Computed values

At the DFT (r2SCAN) level, Li4CdN2 (space group R-3m, rhombohedral) shows a volumetric mass density of 3.645 g/cm³, a mean nearest-neighbour distance of 2.047 Å, an a-axis lattice constant of 3.599 Å, a lattice parameter c of 20.49 Å and a mean distance d_avg of the 2 nearest atoms from the Cd site of 2.069 Å.

According to DFT (r2SCAN), HfTaB4 (space group P6/mmm) has a volumetric mass density of 11.78 g/cm³, a mean nearest-neighbour distance of 2.021 Å, an a-axis lattice constant of 3.112 Å, a lattice parameter c of 6.769 Å and a mean distance d_avg of the 12 nearest atoms from the Ta site of 2.441 Å.

According to DFT (r2SCAN), Sc2Au2CdCu (space group I4/mmm, tetragonal) has a volumetric mass density of 10.12 g/cm³, a mean nearest-neighbour distance of 2.872 Å, an a-axis lattice constant of 4.975 Å, a lattice parameter c of 17.50 Å and a mean distance d_avg of the 10 nearest atoms from the Cd site of 2.882 Å.

According to DFT (r2SCAN), LaNiCuSi (space group P63mc, hexagonal) has a volumetric mass density of 6.641 g/cm³, a mean nearest-neighbour distance of 2.512 Å, an a-axis lattice constant of 4.063 Å, a lattice parameter c of 10.12 Å and a mean distance d_avg of the 14 nearest atoms from the La site of 3.253 Å.

According to hybrid DFT (HSE06), Cu2InAlSeS3 (space group P1) has a volumetric mass density of 4.420 g/cm³, a mean nearest-neighbour distance of 2.327 Å, an a-axis lattice constant of 5.519 Å, a cell parameter along the b axis of 5.514 Å, a lattice parameter c of 6.714 Å and a S–neighbour distance averaged over the 4 closest atoms of 2.358 Å.

According to DFT (r2SCAN), LiScRhAs (space group F-43m, cubic) has a volumetric mass density of 6.476 g/cm³, a mean nearest-neighbour distance of 2.674 Å, an a-axis lattice constant of 6.176 Å and a mean distance d_avg of the 8 nearest atoms from the As site of 2.674 Å.

At the DFT (r2SCAN) level, InAl3N4 (space group Pm) shows a volumetric mass density of 4.511 g/cm³, a mean nearest-neighbour distance of 1.911 Å, an a-axis lattice constant of 5.189 Å, a cell parameter along the b axis of 3.195 Å, a lattice parameter c of 5.591 Å and a conventional unit-cell parameter β of 90.31 °.

At the DFT (r2SCAN) level, Ca2SeF2 (space group I4/mmm, tetragonal) shows a volumetric mass density of 3.746 g/cm³, a mean nearest-neighbour distance of 2.485 Å, an a-axis lattice constant of 3.787 Å, a lattice parameter c of 12.19 Å and a mean distance d_avg of the 4 nearest atoms from the Ca site of 2.310 Å.

At the DFT (r2SCAN) level, Sc2CF2 (space group P-3m1) shows a volumetric mass density of 3.700 g/cm³, a mean nearest-neighbour distance of 2.213 Å, an a-axis lattice constant of 3.291 Å, a lattice parameter c of 6.694 Å and a mean distance d_avg of the 7 nearest atoms from the Sc site of 2.357 Å.

At the DFT (r2SCAN) level, Zr3Ga (space group Pmmn, orthorhombic) shows a volumetric mass density of 6.825 g/cm³, a mean nearest-neighbour distance of 2.949 Å, an a-axis lattice constant of 5.055 Å, a cell parameter along the b axis of 5.917 Å, a lattice parameter c of 5.586 Å and a mean distance d_avg of the 12 nearest atoms from the Zr site of 3.102 Å.

According to DFT (r2SCAN), BaPtSn2 (space group R-3m) has a volumetric mass density of 8.309 g/cm³, a mean nearest-neighbour distance of 2.948 Å, an a-axis lattice constant of 4.540 Å, a lattice parameter c of 19.14 Å and a mean distance d_avg of the 6 nearest atoms from the Pt site of 2.767 Å.

According to DFT (r2SCAN), Ba2V2Se2OF2 (space group I4/mmm, tetragonal) (-0.75% uniaxial strain along [100]) (remark: not the ground state) has a volumetric mass density of 5.613 g/cm³, a mean nearest-neighbour distance of 2.489 Å and a minimum first-shell distance around F of 2.633 Å.

At the DFT (r2SCAN) level, TaNbMoAl (space group P4mm, tetragonal) shows a volumetric mass density of 9.815 g/cm³, a mean nearest-neighbour distance of 2.788 Å, an a-axis lattice constant of 3.330 Å, a lattice parameter c of 6.053 Å and a mean distance d_avg of the 14 nearest atoms from the Ta site of 2.982 Å.

At the DFT (r2SCAN) level, SrMg3S4 (space group P4/mmm, tetragonal) shows a volumetric mass density of 2.913 g/cm³, a mean nearest-neighbour distance of 2.575 Å, an a-axis lattice constant of 3.917 Å, a lattice parameter c of 10.73 Å and a mean distance d_avg of the 6 nearest atoms from the Mg site of 2.719 Å.

According to DFT (r2SCAN), Cu2SiTe2S (space group Cm) has a volumetric mass density of 5.366 g/cm³, a mean nearest-neighbour distance of 2.368 Å, a S–neighbour distance averaged over the 4 closest atoms of 2.305 Å and a Te–neighbour distance averaged over the 4 closest atoms of 2.544 Å.

According to DFT (r2SCAN), NbRuNiAl (space group P4mm, tetragonal) has a volumetric mass density of 8.342 g/cm³, a mean nearest-neighbour distance of 2.574 Å, an a-axis lattice constant of 2.985 Å, a lattice parameter c of 6.247 Å and a mean distance d_avg of the 14 nearest atoms from the Nb site of 2.840 Å.